Simulation summary

Task: estimate the PET-OMat-S (machine-learned potential) result for TaVMoRu (space group No. 216).
Answer: isotropic aggregate VP 5.598 km/s, vt (polycrystal) 2.965 km/s and elastic Debye temperature θD 398.0 K

Task: estimate the PET-MAD-S 1.6 (machine-learned potential) result for Rb2Cu2SeTe (space group P-6m2).
Answer: polycrystalline shear modulus in the Voigt-Reuss-Hill approximation 21.37 GPa, modulus of elasticity (Hill average) 53.06 GPa, stiffness matrix element C11 83.74 GPa, stiffness matrix element C12 29.87 GPa, stiffness matrix element C13 14.07 GPa and stiffness matrix element C33 44.83 GPa